crystal  system  theory  bond distance R(B–O) [Å]  vertical position with respect to the top non-H surface atom prior to adsorption [Å]
α-cristobalite SiO2(101) surface with 4.9 single silanol groups per nm²  B atom (in a molecule with no bond to the surface; bonded to 3 O) of intact adsorbed B(OMe)3, coverage 0.61 per nm²  r²SCAN+rVV10  1.37  1.5